Computed values

β-Ga<sub>2</sub>O<sub>3</sub>, Ca–Li defect pair (Ca<sub>Ga</sub>–Li<sub>Ga</sub>), charge -2, spin 1/2, on the Ga site with 4 O at a mean 1.84 Å and the Ga site with 6 O at a mean 2.00 Å, about C1 symmetry, nucleus: Ga with 6 O at 1.93 to 2.03 Å, 1.93 Å from the atom with the most spin by HSE06 (remark: the isotropic part lacks core polarization) -> A<sub>iso</sub>(⁶⁹Ga) -85.1 MHz, b(⁶⁹Ga) (axial hf term, A∥ = a + 2b) -0.82 MHz
H-passivated Si(111) surface with one H per top-layer Si, ordered monolayer of the alkene C13H24 (Si-H* + R-CH=CH2 → Si-CH2CH2R*, R = undec-10-enyl), 3.91 molecules per nm², 2 per cell by rev-vdW-DF2 (remark: this kind of calculation missed its lab check; such changes were mostly too negative) -> work function change upon coating (vacuum level shift, no band bending) -0.50 eV
anatase TiO2 (I41/amd), Al on Ti's site next to F on O's site, charge +1, spin 1/2, about C1 symmetry, nucleus: F with 1 Al at 1.90 Å and 2 Ti at 2.12 to 2.29 Å, part of the defect, 2.6 Å from the atom with the most spin by DD-PBE0 on HSE06 geometries (remark: a lower, rearranged state exists) -> isotropic ¹⁹F hyperfine coupling constant 22.4 MHz, axial component b of the fluorine-19 hyperfine interaction (A∥ = a<sub>iso</sub> + 2b) 24.7 MHz, spin density integrated over the atom's Voronoi cell 0.012 electrons
O atom adsorbed on Ir(211) at an O precoverage of 9.1 nm⁻², 1.09 nm² cell by rev-vdW-DF2 (remark: this method missed its lab check on clean surfaces; the layer rearranges into a higher form than its reference, and a lower one may exist; the layer has a lower arrangement that the search missed; the search may have missed a lower arrangement of the layer) -> formation energy relative to H<sub>2</sub>O(g) and H<sub>2</sub>(g) 1.25 eV, ΔΔE_ads vs. clean surface (positive = weaker binding) 1.45 eV
α-cristobalite SiO<sub>2</sub>(101) slab bearing 4.9 single silanols (≡Si-OH) per square nanometer of surface, band of the umbrella of CH3 bonded to N (4 modes per cell) at the reacting site after the step Hf-O-H* + SiH(NMe2)3 → Hf-O-SiH(NMe2)2* + HNMe2 (earlier: HfCl4 binds at O-H and loses Cl as HCl, then H2O replaces the grafted group's Cl with OH, releasing HCl (three times)), 1.6 nm² cell by r2SCAN+rVV10 (remark: not checked against measurements; the product may have lower forms) -> IR intensity per cell with the field normal to the surface 0.9 km/mol
InAl<sub>3</sub>P<sub>4</sub> (P-43m), substitutional Ru on the Al site (Ru<sub>Al</sub>), an ordered alloy, with the pure elements as reservoirs by HSE06 (remark: a hybrid suits this metal reservoir poorly; not checked against measurements) -> defect formation energy E^f for a mid-gap Fermi level 2.38 eV, stable charge state q at midgap E<sub>F</sub> 0.00 e, formation energy at the VBM for charge state +1 1.46 eV, formation energy at the VBM for charge state 0 2.38 eV, formation energy at the VBM for charge state -1 4.09 eV, formation energy at the VBM for charge state -2 6.34 eV
Si dangling bond with three N back-bonds plus an added S atom near the interface between Si<sub>3</sub>N<sub>4</sub> and the polar faces of GaN, 1.0 Å into the amorphous Si3N4 from interface 2, the N face, (000-1), of GaN against Si3N4 by HSE06 (remark: one site in one model; the site was built around H, so may be tight; a lower structure may be missing; the passivant also bonds to other atoms; not checked against measurements) -> binding energy of S relative to a free S atom (positive if bound), charge state -1 before and after binding 4.64 eV, binding energy relative to an isolated S atom with the Fermi level at the conduction band minimum of GaN (positive = bound) 4.62 eV
2H-WS2 (P63/mmc), Cl on S's site next to interstitial H, 2H polytype, at the measured lattice, charge 0, Cs symmetry, local vibrational mode: the highest of 6, mainly a stretch of W-H by r2SCAN -> fraction of the mode's kinetic energy localized on the defect's H atom 0.99, inclination to the c axis of the motion of the hydrogen atom in the defect 43 degrees